r2SCAN meta-GGA gives Ba2Co2SiGe (space group Imma, orthorhombic) (remark: doubtful: it includes the strain energy of another functional's geometry) a formation energy of -0.38 eV/atom.
r2SCAN meta-GGA predicts that InAl2B2As5 (space group Cm) has a formation energy of -0.18 eV/atom.
DFT-LDA gives AlInGa6As2Sb6 (space group Cm, monoclinic) (remark: doubtful: it includes the strain energy of another functional's geometry) a formation energy of -0.13 eV/atom.
r2SCAN meta-GGA gives Ta3V3Pt2 (space group R32) a formation energy of -0.45 eV/atom.